DFT results

Compound  Space group  Functional  Remark  Energy relative to the composition-weighted average of Cu₂ZrTe₃ and Cu₂ZrS₃ in their C2/m forms [meV/atom]
ZrCu₂TeS₂  C2/m  vdW-DF-C09  doubtful: it includes the strain energy of another functional's geometry  28.85